Simulation summary

- SrAl₂PtO₆ (R-3, no. 148): r²SCAN volume 13.0 Å³/atom
- TaCo₂Al₃ (P4/mmm, no. 123): HSE06 density of states within about 0.2 eV of the Fermi level 0.241 states/eV per atom